DFT results

compound & case & theory & remark & O 1s binding energy shift without final-state effects, relative to the O average in the defect-free film [eV] & O 1s binding energy shift in the initial-state approximation, relative to the same atom without the defect [eV] \\
\hline
amorphous InGaZnO$_{4}$ quenched at 270 K/ps & O atom (bonded to 1 In and 2 Ga; 3.98 Å from the defect) at interstitial H (charge -1; as a hydroxyl; nearest metals Zn at 2.1 Å, Ga at 2.3 Å, Ga at 2.5 Å, In at 2.9 Å and In at 3.2 Å) & r2SCAN meta-GGA & not checked against measurements; a learned potential made the glass; metals trap two of the electrons, and in HSE06 such forms are almost never as stable as charge +1; includes a lasting rearrangement of the glass; without the cell's charged background, about 0.2 eV higher per unit of positive charge; with the core hole its sign may differ & -0.26 & -0.19 \\